GeSiN2O (space group P21, no. 4), -1.5% (010) biaxial strain by PBEsol -> longest center-to-vertex distance in the Si coordination polyhedron 1.732 Å, lattice strain perpendicular to the (010) planes 0.280 %
GaAl2N3 (gallium aluminum nitride) (space group P3m1, no. 156) by PBE -> Debye temperature derived from elastic moduli 777.5 K